First-principles data

crystal, symmetry, system, theory, remark, result
Ca3Cu2O5, "Immm, no. 71", "(001) surface, O termination above Ca", r2SCAN, -, atom-projected moment m of the Cu atoms closest to the surface 0.46 Bohr magnetons
SbPS4, P-1, "F on S's site, site 2i at 0.24 0.63 0.66", r2SCAN+rVV10 with HSE06 band edges, -, charge-state transition level (+1/-1) referenced to the VBM 1.60 eV; charge-state transition level (+1/-1) under the CBM 1.15 eV
ordered In0.5Ga0.5O, "R-3m, no. 166", "(01-12) surface, O termination above InGa", r2SCAN, -, γ_surf 1.05 J m⁻²
wurtzite cadmium sulphide, "P6_3mc, no. 186", Cd vacancy, r2SCAN+rVV10 with HSE06 band edges, -, "PL FWHM (300 K, electron capture, initial charge -1) 0.37 eV"
Mg3MoN4, "Pmn2_1, no. 31", "Mg self-interstitial, in equilibrium with the phases into which the crystal would decompose", r2SCAN with HSE06 band edges, further charges may be stable, defect formation energy E^f for a mid-gap Fermi level 1.96 eV
S4SnTi, "C2/m, no. 12", -, r2SCAN+rVV10, -, volume per atom 21.5 Å³ per atom
germanium diphosphide, "Pbam, no. 55", "Ge vacancy, site 4h at 0.2 0.77 0.5", r2SCAN+rVV10 with HSE06 band edges, further charges may be stable, charge-state transition level (0/-1) referenced to the VBM 1.32 eV; charge-state transition level (0/-1) under the CBM 0.32 eV
Cu2MgSnTe4, "I-42m, no. 121", Ni on the Sn site, r2SCAN+rVV10 with HSE06 band edges, -, no. of unpaired e⁻ (charge 0) 0.00; no. of unpaired e⁻ (charge -1) 3